DFT results

CuCrO2 [#63], Cd_Cu defect, 1 in 8 / GGA-PBEsol (remark: doubtful) / net magnetic moment of the simulation cell (spin only): 0.035 Bohr magnetons / largest local spin magnetic moment μ_spin: 2.353 Bohr magnetons
SrCa5S6 [#12], As_S defect (site 2 of 2), 1 in 24 / GGA-PBEsol / net magnetic moment of the simulation cell (spin only): 1 Bohr magnetons
delafossite LaCuO2 [#166], Er_La defect, 1 in 13 / r²SCAN / net magnetic moment of the simulation cell (spin only): 3 Bohr magnetons / largest local spin magnetic moment μ_spin: 2.910 Bohr magnetons
Ag3NO3Se [R3c], P substituting for Se, 1 in 4 / rev-vdW-DF2 / net magnetic moment of the simulation cell (spin only): 0.999 Bohr magnetons / largest local spin magnetic moment μ_spin: 0.183 Bohr magnetons
pilsenite (Bi4Te3) [R-3m], Ti substituting for Bi (3-fold site), 1 in 16 / AM05 (remark: doubtful: the moment doesn't fit the electron count, so bands are partly filled on this k-mesh) / net magnetic moment of the simulation cell (spin only): 0.784 Bohr magnetons / largest local spin magnetic moment μ_spin: 0.558 Bohr magnetons
C40 CrSi2 [P6222], Cd substituting for Si, 4.17% Cd / v2-sregTM (remark: doubtful: the moment doesn't fit the electron count, so bands are partly filled on this k-mesh) / net magnetic moment of the simulation cell (spin only): 1.6 Bohr magnetons / largest local spin magnetic moment μ_spin: 0.644 Bohr magnetons
NaLa2TaO6 [#146], neutral V_La defect (site 1 of 2), 30-atom cell / vdW-DF-cx / net magnetic moment of the simulation cell (spin only): 3 Bohr magnetons
tetragonal perovskite BaTiO3, W_Ti defect, 1 in 8 / r²SCAN+D3(BJ) (remark: doubtful: the moment doesn't fit the electron count, so bands are partly filled on this k-mesh) / net magnetic moment of the simulation cell (spin only): 0.889 Bohr magnetons / largest local spin magnetic moment μ_spin: 0.173 Bohr magnetons
Ca2SnO4 [#55], vanadium substitutional on calcium, 1 in 8 / r²SCAN / net magnetic moment of the simulation cell (spin only): 3 Bohr magnetons / largest local spin magnetic moment μ_spin: 2.370 Bohr magnetons
Al2PN [#8], Zn_Al defect (site 2 of 4), 5.56% Zn / LDA (remark: doubtful) / net magnetic moment of the simulation cell (spin only): 0.146 Bohr magnetons / largest local spin magnetic moment μ_spin: 0.035 Bohr magnetons
FeCo3Pt4 [#139], Ir_Co defect (next to 4 Co and 8 Pt), 1 in 12 / GGA-PBEsol (remark: doubtful) / net magnetic moment of the simulation cell (spin only): 37.87 Bohr magnetons
NaLiSn2Br6 [#146], neutral V_Br defect (site 2 of 2), 30-atom cell / mBEEF / net magnetic moment of the simulation cell (spin only): 1 Bohr magnetons / largest local spin magnetic moment μ_spin: 0.323 Bohr magnetons
AgAlTe2 [#122], Mo_Al defect, 1 in 8 / r²SCAN+rVV10 / net magnetic moment of the simulation cell (spin only): 1 Bohr magnetons / largest local spin magnetic moment μ_spin: 0.789 Bohr magnetons
GaAl6Sb7 [#160], neutral V_Sb defect (site 7 of 7), 42-atom cell / GGA-PBEsol (remark: doubtful) / net magnetic moment of the simulation cell (spin only): 0.162 Bohr magnetons / largest local spin magnetic moment μ_spin: 0.021 Bohr magnetons
Sr2In4O7N [#28], middle pair / GGA-PBEsol / net magnetic moment of the simulation cell (spin only): 2 Bohr magnetons / largest local spin magnetic moment μ_spin: 0.691 Bohr magnetons
wollastonite-type CaGeO3, Cd_Ge defect (site 2 of 3), 1 in 6 / r²SCAN+rVV10 / net magnetic moment of the simulation cell (spin only): 2 Bohr magnetons / largest local spin magnetic moment μ_spin: 0.829 Bohr magnetons